Within SG4, ordered SrSe0.5Te0.5 (R3m, rhombohedral) is found to have an energy relative to the R-3m phase of 66.17 meV/atom.
Within r2SCAN+rVV10, BSe (Fmm2) is found to have an energy relative to the R-3m phase of 20.46 meV/atom.
Within PBEsol, sodium azide (C2/m, monoclinic) is found to have an energy relative to the R-3m phase of -0.01 meV/atom.
Ba2STe (R3m) was studied in SOGGA, where its energy relative to the R-3m phase equals 49.40 meV/atom.
bismuth(III) telluride (C2/m, monoclinic) was studied in HSE06+D3(BJ) (remark: doubtful: it includes the strain energy of another functional's geometry), where its energy relative to the R-3m phase equals 67.53 meV/atom.
AuScS2 (P3m1, trigonal) was studied in RPA@r2SCAN, where its energy relative to the R-3m phase equals 141.4 meV/atom.
Within r2SCAN+D3(BJ), 2H-CuGaO2 (P63/mmc) (remark: doubtful: it includes the strain energy of another functional's geometry) is found to have an energy relative to the R-3m phase of -0.05 meV/atom.
Within PBEsol+D3(BJ), ordered Mg0.5Cd0.5O (R3m, rhombohedral) is found to have an energy relative to the R-3m phase of 138.3 meV/atom.
MgCaSe2 (R3m, rhombohedral) was studied in HSE06 (remark: doubtful: it includes the strain energy of another functional's geometry), where its energy relative to the R-3m phase equals 76.74 meV/atom.
Within MS-B86bl, indium monosulfide (Fm-3m, cubic) (remark: doubtful: it includes the strain energy of another functional's geometry) is found to have an energy relative to the R-3m phase of 188.4 meV/atom.
HfMgN2 (Pnma, orthorhombic) was studied in PBEsol, where its energy relative to the R-3m phase equals 69.67 meV/atom.